r²SCAN+SOC predicts that a (11-20)-oriented YTaN2 surface in P63/mmc (film thickness 7.9 Å) (remark: doubtful: it includes the strain energy of another functional's geometry) has a surface energy of 2.31 J/m². HSEsol gives a neutral Rh-on-Si antisite in NbRh5Si in P4/mmm (28-atom cell) a density of states within about 0.4 eV of the Fermi level of 0.620 states/eV per atom. DFT (r2SCAN) gives a (110) surface slab of BaPdTe (approximately 11 Å thick, indexed in the ordered unit cell, with Sr on the outermost Ba sites) an electron affinity of 3.00 eV. hybrid DFT (HSE06) predicts that a (001)-oriented Sr2Ag surface in Pnma (film thickness 11.1 Å) has a density of states within about 0.2 eV of the Fermi level of 0.552 states/eV per atom.